Q: What does PBEsol ΔSCF on r²SCAN geometries give for a defect pair of a fluorine dopant on an oxygen site and a lithium dopant on a magnesium site in magnesia (charge 0, atom: Li with 5 O at 2.00 to 2.16 Å and 1 F at 2.34 Å, part of the defect) (remark: such values missed their lab check, which had only other elements)?
A: The Li 1s core-level shift with respect to Li_Mg in the -1 charge state is 0.62 eV.

Q: What does r²SCAN ΔSCF give for a defect pair of a carbon dopant on an oxygen site and a lithium dopant on a gallium site in monoclinic gallia (charge +2, on the O site with 3 Ga at 1.84 to 1.94 Å, the O site with 4 Ga at 1.87 to 2.07 Å and the Ga site with 6 O at 1.94 to 2.08 Å, atom: Li with 4 O at 1.81 to 2.25 Å and 1 C at 2.39 Å, part of the defect) (remark: such values missed their lab check, which had only other elements)?
A: The Li 1s core-level shift with respect to Li_Ga in the -2 charge state is 2.08 eV, the initial-state contribution to the Li 1s core-level shift relative to substitutional Li on the Ga site in charge state -2 is 2.22 eV and the final-state component of the Li 1s CLS (vs. Li_Ga with q = -2) is -0.14 eV.

Q: What does HSE06 ΔSCF on r²SCAN geometries give for a defect pair of a lithium dopant on a gallium site and a silicon dopant on a gallium site in gallium(III) nitride (charge -1, atom: Li with 4 N at 2.01 to 2.13 Å, part of the defect) (remark: such values missed their lab check, which had only other elements)?
A: The Li 1s core-level shift with respect to Li_Ga in the -2 charge state is 0.64 eV.

Task: estimate the r²SCAN ΔSCF result for Cu on Ga's site next to interstitial Li in zinc-blende GaAs [F-43m] (charge -1, atom: Li with 1 Cu at 2.38 Å, 3 Ga at 2.64 Å and 6 As at 2.69 to 2.91 Å, part of the defect) (remark: such values missed their lab check, which had only other elements; one k-point can split like atoms by about 0.3 eV).
Answer: Li 1s core-level shift with respect to Li_Ga in the -2 charge state 2.41 eV, initial-state contribution to the Li 1s core-level shift relative to substitutional Li on the Ga site in charge state -2 2.23 eV and final-state component of the Li 1s CLS (vs. Li_Ga with q = -2) 0.18 eV